Q: What does TPSS give for Cs₆CoZnCl₁₀ in I4̄2m (-2.4% uniaxial strain along [110])?
A: The largest spin moment on one atom is 2.398 μB.

Task: estimate the r²SCAN result for an atomically thin sheet of lead monoselenide (PbSe) (+0.5% uniaxial strain in its plane, at right angles to a shortest lattice vector) (remark: doubtful).
Answer: hole mass (harmonic mean over directions) 0.146 m_e

Q: What does optB86b-vdW give for Ti₃VSi₄ in Pmmm (+3% biaxial strain in the (010) plane) (remark: doubtful: the average over energy may be far from the value at the Fermi level itself, and can even change the other way)?
A: The density of states within about 0.2 eV of the Fermi level is 0.726 states/eV per atom.

Q: What does r²SCAN give for Ag₂I₃ in R3̄c (at 1.5 GPa)?
A: The change in volume is -4.070 %.

Q: What does r2SCAN+D3(BJ) give for CdI2-type magnesium diiodide (+1.6% biaxial strain in the (0001) plane, other dimensions held)?
A: The energy relative to the unstrained cell is 3.370 meV/atom and the mean in-plane stress, positive in tension is 0.950 GPa.

Task: estimate the GGA-PBE result for SnSiO₄ in Cmmm.
Answer: calculated band gap 1.79 eV

Task: estimate the GGA-PBEsol result for AlZr2NbO8 in I-4 (-1% uniaxial strain along [001]).
Answer: volume 10.5 Å³/atom

Q: What does PBE0@PBE give for Ga₃AlP₄ in Amm2 (-2% biaxial strain in the (001) plane)?
A: The calculated band gap is 2.77 eV.